Calculated properties

Crystal; Symmetry; System; Functional; Remark; Electron effective mass [electron masses]
ZnHfO3; R-3; -; DFT-LDA; -; 0.41
Hg4SeS3; Pm; -; r2SCAN+D3(BJ); -; 0.49
CsLiI2; P4/nmm; -; DFT (PBEsol); -; 0.32
CsTiTe2; C2/c; -; r2SCAN meta-GGA; doubtful; 1.77
Cs4CuAgAs2; C2/m; -; SCAN; -; 0.43
VGeO4; I41md; -; r2SCAN meta-GGA; doubtful; 2.54
Rb2KRhCl6; P-3m1; -; HSE06 hybrid DFT; doubtful; 1.51
PbAl2TiO6; C2/c; -; r2SCAN+rVV10; -; 1.88
Be6CdHgS8; F-43m; -; GLLB-SC; -; 0.23
CsSr2O6I; R3; -; HLE16; -; 1.60
Po2SO3; Pn-3m; -; v2-sregTM; -; 0.14
KPb2C2O6F; P63/mmc; sheet, 1 layer; rVV10; -; 1.47